Q: What does rMS-RPBEl give for CoAl3 [P63/mmc, hexagonal] (+2.25% uniaxial strain along [0001])?
A: The density of states within about 0.2 eV of the Fermi level is 0.227 states/eV per atom, the energy relative to the unstrained cell is 5.716 meV/atom and the uniaxial stress, positive in tension is 5.750 GPa.

Q: What does DFT-LDA give for V2CrIr2CuGa2 [P-4m2, tetragonal]?
A: The density of states within about 0.2 eV of the Fermi level is 0.564 states/eV per atom.

Q: What does WC give for Mn2NiZn3 [P4/mmm, tetragonal]?
A: The density of states within about 0.2 eV of the Fermi level is 0.647 states/eV per atom, the spin polarisation near the Fermi level is -42.21 % and the largest spin moment on one atom is 2.796 μB.

Task: estimate the HSE06 hybrid DFT result for Mg5Pd4Ni [P4/mmm, tetragonal] (remark: doubtful).
Answer: density of states within about 0.2 eV of the Fermi level 0.250 states/eV per atom

Q: What does HSE06 hybrid DFT give for NiPt5Zn4 [P4/mmm, tetragonal]?
A: The density of states within about 0.2 eV of the Fermi level is 0.208 states/eV per atom, the spin polarisation near the Fermi level is -8.89 % and the largest spin moment on one atom is 1.383 μB.

Task: estimate the HSE06 hybrid DFT result for Hf3Zr3GeSi2 [P-62m, hexagonal] (remark: doubtful).
Answer: density of states within about 0.2 eV of the Fermi level 0.351 states/eV per atom

Task: estimate the r2SCAN meta-GGA result for VNi3Si2 [P-6m2, hexagonal].
Answer: density of states within about 0.2 eV of the Fermi level 0.687 states/eV per atom

Task: estimate the r2SCAN meta-GGA result for La2MnCo3P4 [P-4m2, tetragonal] (on the lattice of La2MnIr3P4).
Answer: density of states within about 0.2 eV of the Fermi level 0.584 states/eV per atom, spin polarisation near the Fermi level -38.45 % and largest spin moment on one atom 3.810 μB

Task: estimate the HSE06 hybrid DFT result for YPt2Al [P63/mmc, hexagonal].
Answer: density of states within about 0.2 eV of the Fermi level 0.411 states/eV per atom, shear modulus (Hill average) 45.31 GPa, Young's modulus (Hill average) 122.3 GPa, elastic constant C11 200.5 GPa, elastic constant C12 134.9 GPa and elastic constant C13 92.54 GPa

Q: What does r2SCAN meta-GGA give for TaWSi2 [R-3m, rhombohedral]?
A: The density of states within about 0.2 eV of the Fermi level is 0.692 states/eV per atom and the mean Fermi velocity is 4.890 10⁵ m/s.

Q: What does LAK give for tetragonal CsO2 (+2.4% biaxial strain in the (001) plane) (remark: doubtful: the average over energy may be far from the value at the Fermi level itself, and can even change the other way)?
A: The density of states within about 0.2 eV of the Fermi level is 2.301 states/eV per atom.

Q: What does TM give for Ag4SbBi [F-43m]?
A: The density of states within about 0.2 eV of the Fermi level is 0.346 states/eV per atom.

Task: estimate the SCAN+rVV10 result for Lu2O [P-3m1, trigonal].
Answer: density of states within about 0.2 eV of the Fermi level 0.931 states/eV per atom and mean Fermi velocity 3.181 10⁵ m/s

Task: estimate the mBEEF result for A15 Cr3Ge.
Answer: density of states within about 0.2 eV of the Fermi level 0.701 states/eV per atom

Task: estimate the DFT (PBEsol) result for Au3AgSn3 [Cm].
Answer: density of states within about 0.2 eV of the Fermi level 0.362 states/eV per atom

Task: estimate the DFT (PBEsol) result for CoAgCu2 [P2/m, monoclinic].
Answer: density of states within about 0.2 eV of the Fermi level 0.832 states/eV per atom, mean Fermi velocity 3.109 10⁵ m/s, spin polarisation near the Fermi level -61.39 % and largest spin moment on one atom 1.465 μB